Within r²SCAN+rVV10, B-doped tetragonal (P42/nmc) HfO2 with B on 6.25% of cation sites and compensating vacancies on 1.56% of O sites (σ = 0, single SQS configuration, Hf30B2O63) (remark: the tetragonal cell is distorted, and is tetragonal only on average) is found to have a mean Born effective charge on B atoms of 2.60 e, a mean Born effective charge on Hf atoms of 5.17 e and a mean Born effective charge on O atoms of -2.55 e.
Within r²SCAN+rVV10, vacancy-compensated B-doped Pca2₁ Hf0.5Zr0.5O2, B on 6.25% of cation sites and vacancies on 1.56% of O sites (σ = 0, single SQS configuration, Hf15Zr15B2O63) is found to have a mean Born effective charge on B atoms of 2.50 e, a mean Born effective charge on Hf atoms of 5.21 e, a mean Born effective charge on Zr atoms of 5.24 e and a mean Born effective charge on O atoms of -2.57 e.
Within r²SCAN+rVV10, B-doped tetragonal (P42/nmc) ZrO2 with B on 6.25% of cation sites and compensating vacancies on 1.56% of O sites (σ = 0, single SQS configuration, Zr30B2O63) (remark: the tetragonal cell is distorted, and is tetragonal only on average) is found to have a mean Born effective charge on B atoms of 2.61 e, a mean Born effective charge on Zr atoms of 5.38 e and a mean Born effective charge on O atoms of -2.64 e.